TaW3Si8 [Fmmm], point defect As(Si) (next to 5 Si and 5 W), substitution level 1/16 | WC | DOS near EF (about ±0.4 eV) 0.216 states/eV per atom
MoP [P63/mmc], point defect S(P), 25% S doping | PBEsol | cell parameter a 3.208 Å | unit-cell edge length c 12.71 Å | avg. dopant–NN distance (6 neighbors) 2.439 Å | lattice volume change on a per-atom basis 0.020 %
ordered Mg0.5Zn0.5Cl2 [P-4m2], point defect Li(Mg), substitution level 1/4 | r²SCAN+D3(BJ) | cell parameter a 3.708 Å | unit-cell edge length c 10.60 Å | avg. dopant–NN distance (4 neighbors) 2.315 Å | lattice volume change on a per-atom basis -1.388 %
HP3-SiS2, point defect As(S), 6.25% As doping | PBE | cell parameter a 5.636 Å | unit-cell edge length c 8.821 Å | avg. dopant–NN distance (2 neighbors) 2.377 Å | lattice volume change on a per-atom basis 1.046 %
TiSTe [P3m1] | r²SCAN+D3(BJ) | DOS near EF (about ±0.2 eV) 0.308 states/eV per atom | ⟨vF⟩ 2.820 10⁵ m/s
ferroelectric LiTaO3 [R3c], point defect N(O), 16.7% N doping | r²SCAN | net spin magnetization integrated over the cell 1 Bohr magnetons | largest local magnetic moment (spin contribution) 0.563 Bohr magnetons
(11-20)-oriented RuIr surface [R-3m], 6.7 Å thin film | PBEsol | DOS near EF (about ±0.2 eV) 1.339 states/eV per atom
ordered Ba0.5Sr0.5AlAs [Pm], neutral point defect v(Sr), 24-atom supercell, elemental reference states | PBE (remark: doubtful: it includes the strain energy of another functional's geometry) | formation energy E_f 2.2 eV
ScInO3 [R32] | PBEsol | bulk elastic modulus 177 GPa
GeAsSe [Pnna], two-dimensional structure, 1L | LDA | calculated lowest direct band-gap energy E_dir 2.031 eV
SiO2, film, in (001) orientation,, approximately 7 Å thick | PBE+D3 | E_vac − E_VBM 8.1 eV
ordered WSe1.5S0.5 [Cm], two-dimensional structure, thickness of 2 layers | PBE+D3(BJ) (remark: doubtful) | conduction band minimum below the vacuum level 4.0 eV
ordered CdSe0.5S0.25Te0.25 [Pmm2] | PBE | isotropic aggregate VS 1.688 km s⁻¹ | Debye temperature from elastic wave velocities 181.2 K
Mo6IrCu [P4/mmm] | PBEsol | DOS near EF (about ±0.4 eV) 0.842 states/eV per atom
Sb2Se2Te [R-3m], two-dimensional structure, thickness of 2 layers | revPBE+D3(BJ) | cleavage energy Ecl 0.7 J/m^2
HfSiC2 [P3m1] | PET-OMAD-S (machine-learned potential) | formation energy -0.1 eV/atom
MgZn2O3 [Immm] | rigid-ion Morse (force field) | mean atomic volume 9 Å³ per atom
NiCu2, film, in (111) orientation,, ~13 Å thick, outermost Cu replaced by V | RPBE | DOS near EF (about ±0.2 eV) 0.720 states/eV per atom | spin polarisation of the electronic states near the Fermi level 44.44 % | largest local magnetic moment (spin contribution) 2.178 Bohr magnetons
(100)-oriented ordered Ga0.8Al0.2As surface [Imm2], 8.1 Å thin film | HSE06@PBE (remark: doubtful: the k-points may have missed a band edge, or a crossing of bands) | conduction band minimum below the vacuum level 3.8 eV
(10-10)-oriented Ti4Al2CN surface [P-3m1], 10.4 Å thin film | PET-OMat-S (machine-learned potential) | surface formation energy 2.4 J/m^2
(010)-oriented CoAl6 surface [Immm], 7.5 Å thin film | r²SCAN | calculated electronic band gap 0.0 eV
(100)-oriented KCuS2 surface [Cmcm], 13.5 Å thin film | PET-MAD-S 1.6 (machine-learned potential) | surface formation energy 0.2 J/m^2
AlN, two-dimensional structure | PBE+D4 | maximum zone-centre phonon frequency ω_max of the modelled cell 908.9 cm-1
BaSrHf2O6 [P4/mmm] | PBE | mean atomic volume 14 Å³ per atom
(10-10)-oriented SrAs surface [P-62m], 7.1 Å thin film | PBEsol (remark: doubtful) | DOS near EF (about ±0.2 eV) 0.488 states/eV per atom
B2PN [P-4m2] | LDA | formation energy -0.5 eV/atom
(001)-oriented GaAl2As3 surface [Immm], 22.4 Å thin film | SevenNet-0 (machine-learned potential) | surface formation energy 0.4 J/m^2
beta-tin Si [I41/amd], (001) surface, 4.0 Å film | PET-OMat-S (machine-learned potential) | surface formation energy 0.8 J/m^2 [lab value: Si (Fd-3m): surface energy 1.23 J/m² ({111} implied)]
Bi4Se3Te3 [C2/m] | r²SCAN+D3(BJ) | mean atomic volume 32 Å³ per atom
(010)-oriented TiAs2 surface [Pnnm], 9.8 Å thin film | r²SCAN (remark: doubtful: it includes the strain energy of another functional's geometry) | surface formation energy 1.0 J/m^2
ordered In0.5Ga0.5P0.5Sb0.5 [P3m1], point defect Sn(Ga) (next to 4 P), 12.5% Sn doping | HSE06 (remark: doubtful) | net spin magnetization integrated over the cell 0.005 Bohr magnetons | largest local magnetic moment (spin contribution) 0.017 Bohr magnetons
pyrite-type NiS2, point defect Se(S), 12.5% Se doping | optB88-vdW | DOS near EF (about ±0.4 eV) 0.746 states/eV per atom